First-principles data

When trigonal SrNbSbO$_6$ in #149 is calculated with HSE06 (remark: doubtful: it includes the strain energy of another functional's geometry), the energy of mixing from SrSb2O6 and SrNb2O6 in the P-31m structure is 44.43 meV/atom.